Calculated properties

According to r²SCAN, the Nb 3d core level of rhombohedral Nb$_{6}$O$_{21}$Sr$_{7}$ [#148] (reference: niobium, in space group 229) has a Fermi-level-referenced binding energy (BE) of 205.69 eV, a core-level ΔE$_{b}$ of 3.39 eV, an initial-state term of the binding energy shift ΔE$_{B}$ of 3.21 eV and a screening contribution to ΔE$_{B}$ of 0.18 eV.
At the r²SCAN level, tetragonal O$_{2}$SScY [#99] (calculated at 600 K) shows a phonon thermal conductivity in the a direction inside one 100 nm grain of 6.0 W/m-K, a lattice thermal conductivity κ$_{L}$ of an individual 100 nm crystallite along the b axis of 6.0 W/m-K and a grain-interior phonon thermal conductivity parallel to c at 100 nm grain size of 2.7 W/m-K.
According to r²SCAN, the Sn 3d core level of tetragonal BaPdSn$_{3}$ [#107] (reference: white tin, in space group 141) has a Fermi-level-referenced binding energy (BE) of 484.87 eV, a core-level ΔE$_{b}$ of -0.03 eV, an initial-state term of the binding energy shift ΔE$_{B}$ of -0.13 eV and a screening contribution to ΔE$_{B}$ of 0.10 eV.
At the r2SCAN+rVV10 and r2SCAN level, monoclinic AgC$_{5}$O$_{3}$NH$_{4}$S [#5] shows a wavenumber ν̃ of the most intense IR line of 1179 cm⁻¹, an intensity of the strongest IR band of 660 km/mol, a sum of infrared (IR) band intensities of 2913 km/mol and a highest polar longitudinal optical phonon frequency of 3214 cm⁻¹.
According to HSE06 with spin–orbit coupling, hole-type charge carriers in orthorhombic K$_{2}$Te$_{2}$Zn [#72] has a maximum power factor divided by relaxation time at 300 K of 7.5 ×10¹⁰ W/(m K² s), a maximum power factor divided by relaxation time at 600 K of 16 ×10¹⁰ W/(m K² s) and a maximum power factor divided by relaxation time at 900 K of 20 ×10¹⁰ W/(m K² s).
According to r²SCAN, orthorhombic AlGaN$_{2}$ [#26] has a max. EO coefficient r$_{ij}$ of 1.27 pm/V, a largest product of the cubed refractive index and the Pockels coefficient of 13.5 pm/V and a largest n³r divided by the dielectric constant along the field of 1.39 pm/V.
At the r²SCAN level, monoclinic AsLaMn$_{2}$N$_{2}$ [#11] (remark: has imaginary modes) shows a lowest phonon frequency ω$_{min}$ (imaginary shown as negative) of -418 cm⁻¹.
At the r²SCAN level, tetragonal BiGe$_{2}$O$_{8}$Zr [#119] (remark: has imaginary modes; may be too low, without LO-TO splitting) shows a max. phonon frequency of 863 cm⁻¹.
According to r2SCAN+rVV10, trigonal AsBiCaMg$_{2}$ [#156] (remark: without LO-TO splitting) has an ω$_{max}$(Γ) of 268 cm⁻¹.
At the r2SCAN+U level, FeZrF6 [P-1] shows a max. phonon frequency of 647 cm⁻¹, a highest zone-center longitudinal optical phonon frequency of 647 cm⁻¹, a ⟨ω$_{ph}$⟩ of 259 cm⁻¹, a Debye temperature from the mean phonon frequency of 497 K, a max. phononic bandgap width of 79 cm⁻¹ and an E$_{ZPE}$ of 48.2 meV atom⁻¹.
According to r2SCAN+rVV10 and r2SCAN, orthorhombic InLiSe$_{2}$ [#33] has a Raman shift Δν̃ of the most intense peak of 160 cm⁻¹, an area % of the strongest Raman peak of 52, an absolute Raman efficiency of the dominant peak of 1400 ×10⁻⁹ per cm per sr, a Raman efficiency summed over all modes of 2700 ×10⁻⁹ per cm per sr and an isotropic average of the electronic dielectric tensor of 5.31.
At the r2SCAN+rVV10 level, monoclinic GeTe$_{4}$Y$_{2}$ [#12] shows a one-dimensional rms displacement of Y atoms at 298 K of 0.113 Å, a one-dimensional rms displacement of Ge atoms at 298 K of 0.155 Å and a one-dimensional rms displacement of Te atoms at 298 K of 0.108 Å.
At the r2SCAN+rVV10 and r2SCAN level, orthorhombic Cd$_{2}$MgSe$_{3}$ [#44] shows a Raman shift Δν̃ of the most intense peak of 59 cm⁻¹, an area % of the strongest Raman peak of 46, an absolute Raman efficiency of the dominant peak of 240 ×10⁻⁹ per cm per sr, a Raman efficiency summed over all modes of 520 ×10⁻⁹ per cm per sr and an isotropic average of the electronic dielectric tensor of 5.54.
At the r2SCAN with spin–orbit coupling level, holes in CsSnPS4 [Pnma] shows a Seebeck coefficient (1e+18 cm⁻³ doping, 900 K) of 701 uV/K, a Seebeck coefficient (1e+19 cm⁻³ doping, 900 K) of 503 uV/K, a Seebeck coefficient (1e+20 cm⁻³ doping, 900 K) of 304 uV/K and a Seebeck coefficient (1e+21 cm⁻³ doping, 900 K) of 107 uV/K.
According to r²SCAN, orthorhombic Cu$_{3}$S$_{2}$TaTe$_{2}$ [#35] (calculated at 600 K) has a lattice thermal conductivity κ$_{L}$ in the a direction of 2.3 W/m-K, a κ$_{L}$,b of 2.2 W/m-K and a κ$_{L}$ along c of 1.9 W/m-K.
At the r²SCAN level, the Mg 2p core level of Mg3CdTe4 [P-43m] (reference: magnesium, in space group 194) shows an E$_{B}$ measured from E$_{VBM}$ of 49.62 eV, a core-level ΔE$_{b}$ of 0.12 eV, an initial-state term of the binding energy shift ΔE$_{B}$ of -0.92 eV and a screening contribution to ΔE$_{B}$ of 1.04 eV.
According to r2SCAN+rVV10, orthorhombic AlAs$_{3}$Ba$_{3}$ [#64] (calculated at 300 K) has a lattice thermal conductivity of 1.1 W/m-K, a lattice thermal conductivity without isotope scattering of 1.1 W/m-K, a lattice thermal conductivity of a polycrystal with 100 nm grains of 0.80 W/m-K, a phonon thermal diffusivity D$_{ph}$ of 0.91 mm²/s, a heat capacity at constant volume (C$_{v}$) of 1.22 MJ/(m³ K) and a heat-capacity-weighted anharmonic phonon linewidth as a percentage of frequency of 2.3.
At the r²SCAN level, orthorhombic BY [#63] shows an intrinsic resistivity at 300 K of 22.0 μΩ-cm.
According to r²SCAN, orthorhombic GaMgNO [#29] has a Raman shift Δν̃ of the most intense peak of 325 cm⁻¹, an area % of the strongest Raman peak of 37, an absolute Raman efficiency of the dominant peak of 76 ×10⁻⁹ per cm per sr, a Raman efficiency summed over all modes of 210 ×10⁻⁹ per cm per sr and an isotropic average of the electronic dielectric tensor of 4.03.
At the r2SCAN+rVV10 level, CdGaSbSe [R3m] shows a formation enthalpy of -0.45 eV/atom.
At the r2SCAN+U level, monoclinic MnO$_{6}$P$_{2}$ [#15] (calculated at 300 K) shows a median mean free path Λ of thermal energy carriers of 7.0 nm, a median group velocity of heat-carrying phonons of 3.0 km s⁻¹ and a median lifetime of heat-carrying phonons of 2.3 ps.
According to r2SCAN+rVV10, orthorhombic CdMg$_{2}$Se$_{2}$Te [#36] (calculated at 300 K) has a frequency at which the normalised accumulated lattice thermal conductivity for 100 nm crystallites reaches 50% of 47 cm⁻¹ and a frequency at which the normalised accumulated lattice thermal conductivity for 100 nm crystallites reaches 90% of 113 cm⁻¹.
According to r2SCAN+U, rhombohedral F$_{6}$SiV [#148] (calculated at 600 K) has a phonon thermal conductivity in the a direction inside one 100 nm grain of 3.1 W/m-K, a lattice thermal conductivity κ$_{L}$ of an individual 100 nm crystallite along the b axis of 3.1 W/m-K and a grain-interior phonon thermal conductivity parallel to c at 100 nm grain size of 3.8 W/m-K.
According to r2SCAN+rVV10, orthorhombic BiCdCsTe$_{3}$ [#63] (remark: has imaginary modes) has a lowest phonon frequency ω$_{min}$ (imaginary shown as negative) of -14 cm⁻¹, a max. phonon frequency of 163 cm⁻¹ and a highest zone-center longitudinal optical phonon frequency of 163 cm⁻¹.
According to r2SCAN+rVV10, monoclinic EuI$_{2}$ (calculated at 300 K) has a lattice thermal conductivity κ$_{L}$ in the a direction of 0.56 W/m-K, a κ$_{L}$,b of 0.84 W/m-K and a κ$_{L}$ along c of 0.63 W/m-K.
According to PBEsol with spin–orbit coupling, tetragonal Rh$_{2}$TaZn [#139] has a superconducting critical temperature T$_{c}$ at μ* = 0.10 of 0.00 K and a superconducting critical temperature T$_{c}$ at μ* = 0.16 of 0.00 K.
According to r2SCAN+rVV10, InOCl [Pmmn] (at 600 K) has a median v$_{g}$ (heat carriers, highest-κ direction) of 2.4 km s⁻¹ and a median phonon lifetime (heat-carrying modes, κ$_{max}$ direction) of 6.0 ps.
At the HSE06 with spin–orbit coupling level, hole-type charge carriers in LN-type O$_{3}$SnZn shows a Seebeck coefficient (1e+18 cm⁻³ doping, 900 K) of 874 uV/K, a Seebeck coefficient (1e+19 cm⁻³ doping, 900 K) of 676 uV/K, a Seebeck coefficient (1e+20 cm⁻³ doping, 900 K) of 477 uV/K and a Seebeck coefficient (1e+21 cm⁻³ doping, 900 K) of 280 uV/K.
According to HSE06 with spin–orbit coupling, tetragonal Bi$_{2}$Pd$_{4}$Sb$_{2}$Zr$_{3}$ [#121] has a thermoelectric power of the undoped crystal at 300 K of -283 uV/K, a thermoelectric power of the undoped crystal at 600 K of -104 uV/K and a thermoelectric power of the undoped crystal at 900 K of -77 uV/K.
At the r2SCAN with spin–orbit coupling level, monoclinic Ag$_{2}$CdS$_{4}$Sn [#6] (remark: The undoped crystal's own electrons and holes change the coefficient by 10 μV/K or more up to 10²⁰ per cm³ at 300 K, up to 10²⁰ at 600 K and up to 10²⁰ at 900 K, and the second set's often at heavier doping and lower temperature too. Those values, of which some even have their sign reversed, hang on the gap, and on giving electrons and holes the same relaxation time. r2SCAN can close a real gap. HSE06 gives these bands a gap of 0.41 eV) shows an undoped electrical conductivity over relaxation time at 300 K of 1.2 ×10¹⁸ per Ω m s, an undoped electrical conductivity over relaxation time at 600 K of 2.8 ×10¹⁸ per Ω m s and an undoped electrical conductivity over relaxation time at 900 K of 4.8 ×10¹⁸ per Ω m s.
According to r²SCAN, tetragonal Ge$_{2}$Ni$_{2}$Tb [#139] has a pressure shift rate of the highest-frequency vibrational mode of 3.4 cm-1/GPa, a Grüneisen constant of the highest-frequency vibration of 1.72, a minimum of −∂ln ω$_{i}$/∂ln V over modes with ω$_{i}$ ≥ 50 cm-1 of 1.58 and an elastic bulk modulus of 130 GPa.
At the r²SCAN level, orthorhombic K$_{2}$O$_{3}$Ti [#63] shows a low-frequency dielectric constant of 12.8.